DFT results

r2SCAN run on Al₁.₉₅₈Dy₀.₀₄₂O₃ (R3̄c, #167), randomly mixed alloy finished: mean nearest neighbour distances (Al–O) = 1.92 Å, mean nearest neighbour distances (Dy–O) = 2.19 Å
r2SCAN run on ZnS0.967O0.033 (P63mc), random alloy finished: mean nearest neighbour distances (Zn–S) = 2.33 Å, mean nearest neighbour distances (Zn–O) = 2.04 Å
r2SCAN run on GaN₀.₉₂₉As₀.₀₇₁ (P6₃mc, #186), randomly mixed alloy finished: mean nearest neighbour distances (Ga–N) = 1.97 Å, mean nearest neighbour distances (Ga–As) = 2.27 Å
r2SCAN run on V₀.₅La₀.₅Pd₃ (Pm3̄m, #221), randomly mixed alloy finished: mean nearest neighbour distances (V–Pd) = 2.80 Å, mean nearest neighbour distances (La–Pd) = 2.93 Å
r2SCAN run on Cu₂ZnGeS₃.₅₈₃Se₀.₄₁₇ (I4̄2m, #121), randomly mixed alloy finished: mean nearest neighbour distances (Cu–S) = 2.28 Å, mean nearest neighbour distances (Cu–Se) = 2.40 Å, mean nearest neighbour distances (Zn–S) = 2.35 Å, mean nearest neighbour distances (Zn–Se) = 2.45 Å, mean nearest neighbour distances (Ge–S) = 2.26 Å, mean nearest neighbour distances (Ge–Se) = 2.37 Å
r2SCAN+U run on Sr₂Co₀.₂₅Ca₀.₇₅WO₆ (P1̄, #2), randomly mixed alloy finished: mean nearest neighbour distances (Co–O) = 2.15 Å, mean nearest neighbour distances (Ca–O) = 2.28 Å
r2SCAN run on Mn₀.₂₅Rh₀.₇₅Sn₂ (I4/mcm, #140), randomly mixed alloy finished: mean nearest neighbour distances (Mn–Mn) = 2.70 Å, mean nearest neighbour distances (Mn–Rh) = 2.72 Å, mean nearest neighbour distances (Mn–Sn) = 2.87 Å, mean nearest neighbour distances (Rh–Rh) = 2.90 Å, mean nearest neighbour distances (Rh–Sn) = 2.81 Å
r2SCAN run on Co₀.₅Rh₀.₅Al (Pm3̄m, #221), randomly mixed alloy finished: mean nearest neighbour distances (Co–Al) = 2.51 Å, mean nearest neighbour distances (Rh–Al) = 2.55 Å